DFT results

Crystal, System, Functional, Remark, Initial-state O 1s core-level binding energy shift relative to the O average in the defect-free film [eV], "ΔEB(O 1s, initial state) with respect to the same site in the defect-free cell [eV]"
a-InGaZnO4, "O atom (bonded to 1 In and 2 Ga; 3.82 Å from the defect) at interstitial H (charge +1; as a hydroxyl; nearest metals In at 2.4 Å, Zn at 2.5 Å, Zn at 2.6 Å, In at 2.6 Å and Ga at 2.7 Å)", r²SCAN, "not checked against measurements; a learned potential made the glass; without the cell's charged background, about 0.2 eV higher per unit of positive charge; with the core hole its sign may differ", 0.12, 0.09